Formula, System, Functional, Remark, Result
an O vacancy with added N near the interface of amorphous Al2O3 on amorphous InGa3Zn2O8, 0.7 Å into the amorphous Al2O3 from interface 1, HISS, one site in one model; the same calculation in HSE06 missed its lab check, transition level above valence band of amorphous InGa3Zn2O8 (0/-1) 2.78 eV
tungsten substituting for hafnium near the interface of amorphous HfO2 on amorphous InGa3Zn2O8, "within a-HfO2, 0.6 Å beyond interface 2, first shell of 6 O", HISS, one site in one model; one charge is only metastable; the same calculation in HSE06 missed its lab check, transition level above valence band of amorphous InGa3Zn2O8 (+1/0) 3.91 eV